Relaxed structures from a DFT study of these cases:
- C on O's site with added H near the interface of amorphous Al2O3 on amorphous InGaZn4O7
- C on O's site near the interface of amorphous Al2O3 on amorphous InGaZn4O7

They can include metastable forms and reference structures, such as a clean host or a free molecule. Learned potentials proposed many of the starting structures, and made any amorphous part.

A periodic cell (Al52CGa11In11O154Zn44, charge +2), relaxed in HSE06:
273
Lattice="11 0 0 0 11 0 0 0 25.5228" pbc="T T T"
Al 3.582 1.303 0.036
Zn 0.533 1.348 0.116
O 5.535 3.942 0.135
Zn 3.555 4.327 0.092
Zn 2.389 6.809 0.114
Al 10.611 4.615 0.29
O 8.512 7.622 0.302
Zn 10.557 7.894 0.417
Zn 5.066 8.598 0.388
Ga 6.614 0.482 0.492
In 7.282 5.659 0.456
O 6.97 9.699 0.623
O 3.173 8.753 0.717
Zn 8.595 2.334 1.337
O 2.927 5.594 1.431
O 6.002 7.106 1.471
O 3.954 1.826 1.685
O 10.412 1.63 1.774
O 7.697 4.072 1.909
O 6.855 1.393 2.099
O 10.701 4.561 2.098
O 0.717 7.652 2.145
In 7.763 8.415 2.091
In 5.625 3.159 2.327
Zn 1.268 5.785 2.545
Zn 4.389 6.467 2.451
Zn 2.317 8.872 2.508
Zn 10.791 0.008 2.76
O 9.463 9.572 2.873
Ga 3.074 0.914 3.071
Zn 0.353 2.85 3.092
O 1.684 10.636 3.068
O 4.708 4.761 3.32
In 8.888 4.659 3.545
O 8.781 6.804 3.581
O 3.6 7.841 3.608
Zn 10.497 7.991 3.612
O 4.457 10.794 3.635
O 2.135 2.419 3.727
Zn 6.239 0.611 3.766
O 7.025 9.108 3.854
O 5.129 2.296 4.426
Zn 5.042 8.949 4.38
O 1.76 5.456 4.468
O 10.238 3.418 4.64
Ga 8.742 10.219 4.554
In 3.3 3.812 4.733
O 7.286 4.267 4.743
O 10.33 0.287 4.778
Zn 5.763 5.454 4.851
Ga 7.779 7.589 5.016
Zn 2.424 7.3 5.127
O 0.698 8.322 5.082
O 7.565 0.485 5.186
Zn 1.031 10.35 5.299
O 6.059 7.216 5.414
Zn 4.426 0.649 5.58
O 8.956 8.796 5.718
Zn 9.584 1.734 5.906
In 0.309 4.858 5.9
O 2.584 0.386 5.994
In 6.464 3.045 6.178
O 4.646 4.462 6.159
O 5.101 9.787 6.163
O 8.384 6.182 6.498
O 1.839 3.653 6.681
C 9.283 5.401 6.841
O 3.286 7.81 6.782
Zn 6.689 10.786 6.892
Zn 1.677 1.686 6.987
In 10.698 8.246 7.031
O 5.495 1.43 7.104
Zn 5.29 8.087 7.119
O 8.271 2.357 7.203
Zn 3.029 9.751 7.293
O 0.787 6.373 7.447
O 0.995 9.819 7.361
O 10.86 1.592 7.548
Zn 4.776 5.053 8
O 9.2 4.979 8.082
O 6.451 4.112 8.231
Zn 2.551 6.908 8.286
Zn 9.846 2.894 8.54
Ga 2.042 3.863 8.546
O 5.583 6.796 8.489
O 6.948 9.731 8.458
Zn 4.305 1.214 8.625
Zn 0.207 10.993 8.68
Zn 7.062 2.375 8.824
Zn 7.318 5.769 8.753
O 2.629 2.16 8.903
In 8.671 8.672 8.88
O 3.974 10.33 8.895
O 3.189 5.144 9.135
Zn 10.763 5.889 9.063
O 0.429 4.038 9.44
O 9.659 10.359 9.739
O 5.765 1.464 9.951
O 2.501 7.774 9.954
O 8.701 2.299 10.099
O 7.739 7.144 10.136
Zn 5.908 10.294 10.081
O 1.323 0.029 10.281
Zn 5.686 7.38 10.344
O 10.656 7.043 10.519
In 3.003 9.688 10.661
Ga 8.715 0.527 10.838
In 2.22 1.751 11.038
Zn 3.583 5.147 11.238
Ga 1.299 7.331 11.244
O 4.937 8.925 11.226
O 6.611 3.883 11.423
Zn 10.909 10.073 11.421
O 7.274 10.657 11.435
Ga 5.418 2.436 11.453
O 3.756 3.222 11.525
Ga 8.377 3.516 11.488
Zn 0.456 4.441 11.46
O 9.56 4.864 11.703
Zn 8.994 7.082 11.667
O 3.606 0.381 11.818
O 5.06 6.227 11.881
O 1.822 5.755 12.113
O 1.315 8.93 12.112
O 9.954 0.575 12.167
O 0.819 2.717 12.231
O 9.445 8.758 12.619
Zn 6.467 5.33 12.829
Zn 4.795 7.913 12.96
Zn 7.802 9.712 13.032
O 8.459 2.53 13.057
O 5.642 1.647 13.2
Ga 10.277 2.039 13.242
Al 4.156 0.528 13.456
O 8.056 6.298 13.525
Zn 9.729 5.368 13.726
Zn 0.038 8.635 13.7
O 3.069 7.54 13.875
Zn 4.336 3.25 14.123
Al 2.07 6.075 14.066
O 6.414 8.381 14.08
Ga 7.071 2.384 14.248
Zn 1.646 2.686 14.204
O 0.255 6.696 14.192
O 3.228 1.636 14.339
O 2.766 4.423 14.267
O 4.261 9.971 14.34
O 10.5 3.771 14.367
O 6.215 4.086 14.367
O 0.245 1.294 14.539
O 7.23 10.704 14.64
Al 7.614 7.339 14.94
O 1.262 9.641 14.884
Al 2.881 8.919 14.953
Al 5.827 9.776 15.257
Al 0.384 -0.001 15.629
O 9.098 7.825 15.808
O 7.788 1.891 15.864
Al 8.132 0.186 16.048
O 4.345 5.7 16.015
O 1.819 6.027 15.971
Al 0.176 6.736 16.031
O 9.716 10.426 15.989
Al 10.751 3.785 16.098
Al 5.901 4.803 16.077
O 4.61 3.251 16.183
Al 2.971 4.444 16.164
O 6.827 6.396 16.177
O 1.485 3.273 16.269
O 5.331 0.164 16.566
O 10.107 5.432 16.562
O 3.194 8.405 16.599
O 6.393 8.908 16.694
O 7.38 4.181 17.008
Al 9.733 8.958 16.983
O 0.885 0.54 17.14
Al 4.839 1.782 17.133
O 0.334 8.195 17.071
O 9.841 2.909 17.254
Al 3.505 6.511 17.401
Al 1.606 2.013 17.546
Al 8.572 5.362 17.538
Al 7.947 2.569 17.576
Al 6.42 7.456 17.772
Al 1.92 8.651 17.826
O 7.722 10.989 17.773
O 3.274 1.534 17.942
O 3.057 4.743 17.931
Al 6.067 10.237 17.982
O 6.158 2.337 18.24
O 5.022 6.556 18.418
O 7.78 6.596 18.539
O 2.403 7.193 18.622
O 9.47 9.422 18.679
O 1.084 2.949 18.94
O 2.204 10.02 18.853
O 8.792 1.894 19.096
Al 10.194 3.072 19.105
O 9.162 4.575 19.102
O 5.957 8.81 19.064
Al 3.299 0.339 19.248
O 5.056 0.112 19.331
Al 8.921 0.131 19.255
Al 2.486 4.191 19.471
Al 5.704 3.102 19.739
O 3.901 3.104 20.093
O 6.422 4.696 20.058
O 1.111 5.282 20.065
Al 8.154 5.624 20.13
Al 5.163 5.937 20.062
Al 9.976 8.508 20.08
O 0.699 8.399 20.166
O 10.648 0.229 20.282
Al 1.987 6.951 20.317
Al 1.161 10.133 20.418
O 9.281 7.008 20.465
Al 5.001 8.652 20.542
O 3.546 5.579 20.628
O 7.733 10.806 20.578
O 2.416 0.424 20.794
Al 6.074 0.333 20.852
O 10.507 3.005 20.956
O 3.275 8.339 20.957
O 5.846 2.05 21.155
O 5.816 7.17 21.176
Al 0.55 4.34 21.41
Al 10.719 1.403 21.68
O 9.481 9.175 21.674
O 5.278 9.968 21.665
Al 4.178 2.599 21.82
O 8.345 5.524 21.994
O 2.154 3.75 22.06
O 1.795 6.618 22.12
Al 8.982 7.273 22.186
Al 8.364 10.465 22.249
O 0.922 10.059 22.369
Al 3.247 5.336 22.485
Al 2.315 0.304 22.584
O 9.219 1.09 22.557
Al 2.924 8.077 22.707
O 3.917 1.137 22.793
O 4.639 4.048 22.776
O 10.765 4.808 22.946
O 6.804 0.303 23.007
O 1.035 1.602 22.966
Al 5.914 7.231 23.035
O 7.607 7.868 23.06
O 4.154 6.846 23.151
Al 8.936 4.549 23.282
O 10.378 7.476 23.281
O 7.518 3.352 23.362
Al 10.573 9.292 23.362
Al 5.037 10.553 23.38
Al 7.863 1.638 23.532
O 3.234 9.832 23.481
Al 0.756 6.351 23.611
Al 1.624 3.269 23.777
Al 5.976 4.157 23.896
O 8.909 9.895 23.931
O 2.282 5.105 24.1
O 6.422 5.832 24.082
O 5.744 8.843 24.116
O 1.867 7.876 24.162
Al 7.665 8.826 24.585
O 2.975 2.714 24.791
Al 2.08 9.542 24.98
O 5.021 0.38 25.087
O 0.36 3.197 25.093
O 9.012 4.76 25.054
O 0.257 9.53 25.074
O 7.967 1.46 25.258
O 0.338 6.151 25.405
O 2.14 0.282 25.52

A periodic cell (Al52CGa11In11O154Zn44, charge +1, net moment 1 μB), relaxed in HSE06:
273
Lattice="11 0 0 0 11 0 0 0 25.5228" pbc="T T T"
Al 3.622 1.345 0.021
Zn 3.577 4.392 0.029
Zn 0.564 1.345 0.129
O 5.519 3.886 0.149
O 8.563 7.766 0.151
Al 10.686 4.592 0.324
Zn 2.245 6.963 0.332
Zn 5.091 8.637 0.344
Zn 10.515 7.914 0.409
Ga 6.646 0.497 0.48
In 7.568 5.839 0.643
O 7.001 9.73 0.55
O 3.204 8.838 0.743
Zn 8.634 2.288 1.37
O 2.995 5.614 1.409
O 5.997 7.218 1.404
O 3.979 1.849 1.682
O 10.456 1.562 1.785
O 7.787 3.959 2.017
O 6.881 1.362 2.082
O 10.868 4.471 2.117
O 0.884 7.597 2.092
In 7.746 8.463 2.088
In 5.742 3.19 2.232
Zn 4.458 6.527 2.355
O 8.582 6.577 2.524
Zn 1.374 5.698 2.564
Zn 2.39 8.884 2.565
Zn 10.737 10.883 2.692
O 9.565 9.36 2.87
Ga 3.096 0.955 3.039
O 1.714 10.677 3.01
Zn 0.352 2.76 3.146
O 4.844 4.845 3.263
Zn 10.518 7.725 3.53
In 8.986 4.799 3.555
O 3.807 7.928 3.603
O 6.995 9.655 3.602
Zn 6.344 0.672 3.845
O 2.199 2.42 3.809
O 4.431 0.019 3.868
O 5.575 2.547 4.37
O 2.005 5.444 4.436
Zn 5.311 8.983 4.384
Ga 8.688 10.06 4.527
In 3.477 3.833 4.626
O 10.323 0.175 4.702
O 10.223 3.343 4.692
Zn 5.761 5.678 4.742
O 10.028 6.257 4.878
O 0.944 8.406 4.878
Zn 2.61 7.311 5.045
Zn 1.101 10.361 5.024
O 7.573 4.965 5.161
O 7.745 0.484 5.358
O 6.314 7.358 5.401
O 8.956 8.612 5.618
In 0.398 4.838 5.695
Ga 8.104 6.849 5.74
Zn 4.327 0.467 5.759
Zn 9.461 1.6 5.854
O 4.699 4.601 6.1
O 2.445 0.18 6.181
In 6.518 3.268 6.175
O 5.209 9.749 6.199
In 10.741 7.977 6.577
O 1.772 3.552 6.656
O 3.282 7.737 6.807
Zn 6.714 10.829 6.912
Zn 1.532 1.624 6.966
O 5.432 1.513 7.06
Zn 5.288 8.039 7.08
O 8.263 2.533 7.219
O 0.685 6.186 7.374
Zn 2.781 9.588 7.438
O 10.729 1.349 7.534
C 8.738 6.823 7.602
O 0.819 9.321 7.656
Zn 4.663 5.087 7.976
O 8.899 5.638 8.215
O 6.303 4.096 8.328
Zn 2.401 6.863 8.26
Zn 9.801 2.731 8.511
Ga 1.92 3.814 8.492
O 5.497 6.801 8.538
Zn 4.22 1.187 8.574
O 6.904 9.902 8.567
Zn 0.091 10.766 8.65
Zn 6.946 2.322 8.77
O 2.525 2.123 8.897
O 3.852 10.309 8.908
Zn 10.646 5.822 9.032
In 8.381 8.548 8.978
O 3.057 5.093 9.104
Zn 7.098 5.646 9.126
O 0.246 3.948 9.34
O 9.537 10.143 9.738
O 5.654 1.441 9.948
O 2.481 7.689 9.963
O 8.594 2.196 10.062
Zn 5.766 10.323 10.143
O 1.211 10.968 10.261
O 7.509 7.129 10.394
Zn 5.455 7.393 10.38
O 10.559 7.02 10.479
In 2.884 9.649 10.681
Ga 8.618 0.416 10.774
In 2.138 1.698 10.992
Zn 3.482 5.109 11.235
Ga 1.21 7.281 11.199
O 4.809 8.941 11.29
Ga 5.34 2.444 11.435
O 6.567 3.874 11.397
Zn 0.361 4.396 11.41
Zn 10.811 9.993 11.411
O 3.671 3.193 11.497
Ga 8.321 3.427 11.454
O 7.179 10.625 11.472
O 9.482 4.8 11.683
Zn 8.935 7.065 11.725
O 3.493 0.352 11.841
O 4.949 6.185 11.918
O 9.888 0.551 12.072
O 1.718 5.709 12.086
O 1.244 8.87 12.089
O 0.755 2.688 12.184
O 9.407 8.75 12.647
Zn 6.427 5.328 12.809
Zn 4.746 7.886 13.002
Zn 7.746 9.683 13.044
O 8.421 2.495 13.051
O 5.581 1.646 13.186
Ga 10.235 1.98 13.188
Al 4.092 0.515 13.46
O 8.027 6.271 13.545
Zn 9.681 5.304 13.719
Zn 0.013 8.616 13.709
O 3.006 7.519 13.873
Al 2.004 6.051 14.046
Zn 4.309 3.232 14.15
O 6.385 8.366 14.094
Ga 7.03 2.364 14.242
Zn 1.603 2.68 14.175
O 2.743 4.414 14.244
O 0.196 6.675 14.167
O 3.186 1.627 14.364
O 10.495 3.732 14.357
O 6.197 4.078 14.357
O 4.229 9.959 14.358
O 0.231 1.234 14.458
O 7.2 10.704 14.641
O 1.242 9.617 14.881
Al 7.598 7.329 14.953
Al 2.854 8.89 14.966
Al 5.801 9.778 15.277
Al 0.374 10.991 15.607
O 9.1 7.812 15.806
O 7.779 1.888 15.852
O 1.752 5.989 15.935
Al 8.121 0.181 16.042
O 4.321 5.698 16.01
Al 0.126 6.733 16.01
O 9.706 10.417 15.972
Al 10.744 3.785 16.091
Al 5.885 4.795 16.077
O 4.615 3.249 16.187
Al 2.927 4.464 16.154
O 6.801 6.396 16.186
O 1.475 3.261 16.252
O 10.076 5.419 16.546
O 5.329 0.16 16.577
O 3.183 8.374 16.604
O 6.411 8.912 16.7
O 7.379 4.181 17
Al 9.733 8.955 16.98
O 0.88 0.554 17.106
Al 4.846 1.784 17.146
O 0.33 8.177 17.071
O 9.84 2.905 17.246
Al 3.539 6.5 17.433
Al 1.615 2.012 17.54
Al 7.955 2.567 17.57
Al 8.566 5.354 17.551
Al 6.432 7.458 17.785
Al 1.915 8.63 17.848
O 7.734 10.997 17.768
O 3.28 1.536 17.945
O 3.045 4.745 17.924
Al 6.082 10.246 18.001
O 6.173 2.345 18.235
O 5.054 6.527 18.425
O 7.803 6.609 18.54
O 2.436 7.186 18.639
O 9.485 9.427 18.669
O 2.223 10.028 18.832
O 1.096 2.958 18.924
O 8.803 1.903 19.093
Al 10.209 3.079 19.105
O 9.173 4.578 19.102
O 5.949 8.806 19.063
Al 3.327 0.335 19.249
O 5.088 0.139 19.33
Al 8.946 0.14 19.252
Al 2.508 4.196 19.487
Al 5.739 3.112 19.741
O 3.943 3.124 20.099
O 6.463 4.703 20.062
O 1.139 5.296 20.076
Al 5.198 5.936 20.086
O 0.734 8.41 20.132
Al 10.007 8.505 20.064
Al 8.184 5.631 20.153
O 10.671 0.25 20.258
Al 2.031 6.957 20.341
Al 1.179 10.145 20.416
O 9.326 7.003 20.461
O 3.575 5.585 20.634
Al 5.033 8.648 20.57
O 7.75 10.805 20.555
O 2.438 0.425 20.78
Al 6.105 0.356 20.877
O 10.54 3.027 20.94
O 3.308 8.336 20.975
O 5.892 2.079 21.158
O 5.855 7.167 21.185
Al 0.577 4.357 21.423
O 9.524 9.19 21.639
Al 10.746 1.424 21.665
O 5.287 9.992 21.651
Al 4.235 2.643 21.846
O 2.199 3.756 22.04
O 8.377 5.552 22.02
O 1.837 6.637 22.136
Al 9.027 7.299 22.185
Al 8.408 10.486 22.218
O 0.945 10.079 22.349
O 9.232 1.13 22.509
Al 3.287 5.341 22.506
Al 2.345 0.323 22.572
Al 2.978 8.07 22.741
O 3.948 1.155 22.766
O 4.712 4.088 22.814
O 1.063 1.619 22.935
O 6.833 0.328 22.969
O 10.791 4.817 22.955
O 7.632 7.94 22.996
Al 5.975 7.224 23.075
O 4.213 6.831 23.157
Al 8.96 4.588 23.335
O 10.436 7.496 23.264
O 7.559 3.387 23.389
Al 10.615 9.311 23.358
Al 5.062 10.566 23.373
Al 7.893 1.665 23.523
O 3.253 9.848 23.471
Al 0.815 6.358 23.642
Al 1.648 3.277 23.765
O 8.965 9.951 23.881
Al 6.046 4.222 23.989
O 2.28 5.096 24.08
O 5.754 8.873 24.067
O 6.535 5.885 24.204
O 1.929 7.874 24.202
Al 7.702 8.894 24.536
O 3.006 2.738 24.765
Al 2.118 9.573 24.983
O 5.049 0.412 25.063
O 0.389 3.178 25.08
O 9.078 4.753 25.112
O 0.297 9.546 25.07
O 8.014 1.465 25.242
O 0.345 6.159 25.416
O 2.18 0.317 25.489

A periodic cell (Al52CGa11In11O154Zn44, charge +1, net moment 1 μB), relaxed in HSE06:
273
Lattice="11 0 0 0 11 0 0 0 25.5228" pbc="T T T"
Al 3.609 1.333 0.027
Zn 3.567 4.373 0.013
O 5.5 3.862 0.14
Zn 0.539 1.308 0.168
O 8.567 7.773 0.186
Al 10.69 4.573 0.314
Zn 2.289 6.934 0.304
Zn 10.528 7.884 0.401
Zn 5.095 8.643 0.371
Ga 6.644 0.497 0.459
In 7.588 5.841 0.635
O 7.008 9.732 0.592
O 3.197 8.815 0.758
Zn 8.626 2.291 1.373
O 3.021 5.601 1.415
O 6.029 7.209 1.425
O 3.957 1.846 1.683
O 10.428 1.519 1.827
O 6.852 1.4 2.049
O 7.764 3.979 1.998
O 10.863 4.453 2.108
O 0.845 7.581 2.094
In 7.74 8.44 2.142
In 5.692 3.208 2.219
Zn 4.482 6.518 2.371
Zn 1.381 5.683 2.535
O 8.698 6.583 2.539
Zn 2.33 8.877 2.575
Zn 10.742 10.873 2.824
Ga 3.056 0.958 3.045
O 1.695 10.669 3.047
Zn 0.372 2.751 3.133
O 9.507 9.349 3.063
O 4.919 4.88 3.306
In 9.002 4.76 3.534
Zn 10.466 7.643 3.521
O 3.803 7.925 3.588
O 6.943 9.597 3.661
Zn 6.299 0.695 3.757
O 2.199 2.451 3.781
O 4.426 10.982 3.796
Zn 5.152 9.133 4.325
O 5.366 2.504 4.391
O 1.999 5.435 4.408
Ga 8.597 10.194 4.551
O 10.264 3.342 4.685
In 3.505 3.831 4.657
O 10.31 0.158 4.804
Zn 5.883 5.643 4.798
O 0.936 8.377 4.817
O 9.945 6.218 4.988
Zn 2.614 7.271 5.017
O 7.656 0.699 5.194
O 7.628 4.699 5.165
Zn 1.093 10.351 5.231
Zn 4.425 0.632 5.666
In 0.43 4.82 5.704
O 6.664 7.116 5.68
Zn 9.494 1.655 5.872
O 2.576 0.318 6.091
O 4.736 4.608 6.122
Ga 8.323 6.326 6.123
In 6.517 3.165 6.201
O 8.379 9.382 6.243
O 5.177 9.727 6.204
In 10.979 8.005 6.644
O 1.833 3.589 6.658
O 3.349 7.718 6.74
C 8.88 8.375 6.944
Zn 6.75 10.804 6.878
Zn 1.608 1.65 6.991
Zn 5.382 7.924 6.959
O 5.444 1.511 7.08
O 8.275 2.433 7.257
Zn 3.069 9.658 7.32
O 0.782 6.193 7.357
O 1.038 9.583 7.404
O 10.8 1.41 7.536
O 8.826 5.59 7.759
Zn 4.715 5.015 8.024
Zn 2.542 6.838 8.229
O 6.351 4.05 8.331
Zn 9.799 2.747 8.511
Ga 1.899 3.865 8.504
O 5.523 6.786 8.519
Zn 4.229 1.238 8.597
Zn 0.168 10.796 8.623
O 6.971 10.282 8.701
Zn 6.971 2.259 8.808
Zn 10.402 5.843 8.807
O 2.531 2.18 8.924
Zn 7.236 5.711 8.868
O 3.895 10.36 8.928
In 8.29 8.735 9.008
O 3.093 5.095 9.127
O 0.203 4.027 9.287
O 9.626 10.195 9.746
O 2.443 7.742 9.874
O 5.62 1.5 9.999
O 8.616 2.217 10.096
Zn 5.728 10.404 10.215
O 10.53 6.999 10.309
O 7.578 7.175 10.254
O 1.243 10.992 10.262
Zn 5.513 7.368 10.361
In 2.894 9.651 10.659
Ga 8.626 0.425 10.768
In 2.156 1.717 11.014
Ga 1.162 7.272 11.072
Zn 0.328 4.428 11.324
Zn 3.474 5.131 11.258
O 4.818 8.92 11.259
O 6.559 3.897 11.444
Zn 10.84 10.034 11.406
Ga 5.333 2.492 11.48
Ga 8.309 3.462 11.46
O 7.207 10.616 11.496
O 3.657 3.22 11.568
Zn 8.963 7.052 11.64
O 9.458 4.856 11.664
O 3.502 0.344 11.849
O 4.961 6.203 11.908
O 1.686 5.74 12.034
O 1.224 8.831 12.025
O 9.866 0.533 12.114
O 0.721 2.721 12.142
O 9.409 8.705 12.615
Zn 6.421 5.347 12.832
Zn 4.742 7.901 12.985
O 8.428 2.538 13.063
Zn 7.785 9.677 13.057
O 5.582 1.654 13.214
Ga 10.232 1.993 13.175
Al 4.087 0.528 13.472
O 8.017 6.278 13.548
Zn 9.674 5.322 13.705
Zn 0.029 8.604 13.661
O 3.002 7.531 13.863
Al 1.986 6.074 14.025
O 6.372 8.361 14.101
Ga 7.033 2.387 14.247
Zn 1.586 2.723 14.154
Zn 4.295 3.247 14.151
O 2.732 4.443 14.23
O 0.189 6.682 14.165
O 3.161 1.649 14.347
O 10.507 3.76 14.351
O 6.187 4.091 14.371
O 4.225 9.97 14.362
O 0.233 1.262 14.452
O 7.212 10.683 14.651
O 1.237 9.624 14.845
Al 7.592 7.33 14.953
Al 2.85 8.898 14.958
Al 5.799 9.773 15.273
Al 0.378 0.001 15.582
O 9.09 7.826 15.812
O 7.771 1.889 15.856
O 1.747 6.007 15.93
Al 8.122 0.184 16.044
O 4.321 5.712 16.014
Al 0.118 6.744 16.005
O 9.713 10.434 15.977
Al 10.74 3.8 16.086
Al 2.914 4.488 16.145
Al 5.878 4.799 16.085
O 1.472 3.279 16.248
O 4.605 3.257 16.19
O 6.816 6.394 16.203
O 10.068 5.431 16.549
O 5.327 0.167 16.576
O 3.176 8.386 16.599
O 6.379 8.906 16.708
O 7.37 4.179 17.007
Al 9.735 8.969 16.977
O 0.904 0.551 17.08
Al 4.844 1.79 17.144
O 0.328 8.189 17.064
O 9.84 2.909 17.238
Al 3.537 6.51 17.435
Al 1.618 2.017 17.521
Al 8.551 5.366 17.545
Al 7.954 2.571 17.569
Al 6.43 7.461 17.794
Al 1.911 8.636 17.839
O 7.728 10.983 17.769
O 3.279 1.542 17.947
O 3.038 4.756 17.92
Al 6.07 10.241 17.996
O 6.171 2.341 18.241
O 5.049 6.533 18.436
O 7.795 6.609 18.556
O 2.432 7.197 18.64
O 9.486 9.423 18.674
O 2.209 10.027 18.835
O 1.095 2.954 18.916
O 8.807 1.895 19.085
Al 10.208 3.079 19.094
O 9.167 4.575 19.096
O 5.959 8.809 19.077
Al 3.314 0.336 19.245
O 5.074 0.129 19.331
Al 8.937 0.132 19.251
Al 2.505 4.191 19.474
Al 5.734 3.109 19.744
O 3.937 3.124 20.098
O 6.46 4.698 20.07
O 1.142 5.289 20.077
Al 5.199 5.936 20.093
O 0.729 8.402 20.147
Al 10.003 8.5 20.069
Al 8.184 5.626 20.152
O 10.666 0.238 20.263
Al 2.03 6.954 20.341
Al 1.175 10.136 20.418
O 9.326 6.996 20.47
O 3.575 5.587 20.64
Al 5.035 8.644 20.576
O 7.746 10.807 20.563
O 2.433 0.418 20.783
Al 6.094 0.35 20.865
O 10.539 3.021 20.934
O 3.309 8.334 20.98
O 5.881 2.07 21.16
O 5.855 7.164 21.2
Al 0.582 4.344 21.419
Al 10.74 1.418 21.659
O 9.514 9.18 21.65
O 5.293 9.986 21.662
Al 4.221 2.638 21.846
O 2.201 3.743 22.045
O 8.375 5.545 22.024
O 1.837 6.629 22.139
Al 9.021 7.293 22.193
Al 8.401 10.483 22.226
O 0.945 10.064 22.357
O 9.23 1.125 22.511
Al 3.287 5.335 22.506
Al 2.34 0.312 22.573
Al 2.975 8.066 22.743
O 3.942 1.146 22.768
O 4.709 4.083 22.814
O 1.056 1.608 22.928
O 6.832 0.322 22.991
O 10.797 4.797 22.957
O 7.634 7.923 23.026
Al 5.973 7.22 23.09
O 4.209 6.829 23.17
Al 8.964 4.575 23.328
O 10.431 7.483 23.276
O 7.558 3.381 23.393
Al 10.611 9.302 23.363
Al 5.059 10.564 23.377
Al 7.895 1.661 23.524
O 3.253 9.84 23.481
Al 0.815 6.346 23.64
Al 1.633 3.251 23.764
O 8.961 9.946 23.892
Al 6.042 4.214 23.988
O 2.28 5.084 24.083
O 5.76 8.872 24.094
O 6.527 5.875 24.221
O 1.926 7.865 24.204
Al 7.702 8.892 24.56
O 2.994 2.719 24.759
Al 2.114 9.56 24.991
O 5.039 0.401 25.07
O 0.381 3.143 25.092
O 9.085 4.75 25.104
O 0.293 9.532 25.077
O 8.027 1.46 25.244
O 0.363 6.136 25.417
O 2.17 0.301 25.508
